{"compound": "Ga4In2N4SbP", "space_group": "Cm", "method": "PET-OMat-S (machine-learned potential)", "elastic Debye temperature θD [K]": 349.7}
{"compound": "Sr4SbBiO", "space_group": "I4mm", "method": "GGA-PBEsol", "elastic Debye temperature θD [K]": 233.7}